DFT results

Formula & Space group & System & Theory & Remark & Result \\
\hline
rhombohedral BaTiO3 & R3m & Mn at the Ba position (MnBa) & DFT-r2SCAN & - & distance from the Mn atom to its nearest neighbour, O (charge +4) 1.54 Å; displacement of the Mn atom from the lattice site (charge +4) 1.20 Å; distance from the Mn atom to its nearest neighbour, O (charge +1) 1.91 Å; displacement of the Mn atom from the lattice site (charge +1) 1.30 Å \\
OH-terminated amorphous InGaZnO4 (6.9 OH nm⁻²) & - & band of the O-H stretch of OH bonded to Al and In (one mode per cell) at the reacting site after the step O-H* + O-AlCl2* → (O)2AlCl* + HCl (earlier: AlCl3 monomer binds at O-H and loses Cl as HCl), cell area 1.2 nm² & r2SCAN+rVV10 & such values missed their lab check in r2SCAN+rVV10; one small patch, and a learned potential made the glass; other bonds also changed, which the equation doesn't show; the product may have lower forms & harmonic wavenumber 3836 cm-1; anharmonic wavenumber (Morse estimate) 3650 cm-1; harmonic wavenumber with D in place of H 2793 cm-1 \\
α-cristobalite SiO2(101) at a single-silanol coverage of 4.9 groups/nm² & - & etch step (*O)2(*S)SiF + HF(g) + NH3(g) → (*O)2SiF2 + *SH + NH3(g) (HF breaking the Si-S back bond, with NH3 as the proton's relay; S in place of one of the site's O neighbours), 1.63 nm² surface cell & RPBE//r2SCAN+rVV10 & not checked against measurements & reaction energy (from the separated reactants to the separated products) 0.57 eV; reaction energy (from the separated reactants to the separated products, at the best site found) 0.56 eV; reaction energy (from the separated reactants to the adsorbed products, before desorption) 0.12 eV; desorption energy of the gaseous product 0.45 eV \\
hexagonal tantalum nitride (TaN) & P-62m & Ni diffusion by exchange with a vacancy, on the Ta sublattice, in a pair with one Ta vacancy & optB86b-vdW on r2SCAN geometries & not checked against measurements; activation energies built on it missed their lab check & migration barrier (along [001]) 3.32 eV; upper bound on the migration barrier (within the (001) plane) 3.82 eV; upper bound on the migration barrier (in all three dimensions) 3.92 eV; top of the highest hop in which the guest moves (above the lowest guest-vacancy pair) 0.85 eV \\